DFT results

We ran r2SCAN meta-GGA on La3Sc4Ga4 (Immm) and found that its number of electrons in occupied 5d states per La atom is 2.2, its occupied La 5d band centre relative to EF is -1.63 eV, its number of electrons in occupied 4f states per La atom is 0.1, its occupied La 4f band centre relative to EF is -1.02 eV, its number of electrons in occupied 3d states per Sc atom is 1.7 and its occupied Sc 3d band centre relative to EF is -1.24 eV.